Simulation summary

Crystal; Space group; Functional; VB1–VB2 splitting [eV]
La3B2N5; P21/c, monoclinic; DFT (r2SCAN); 0.00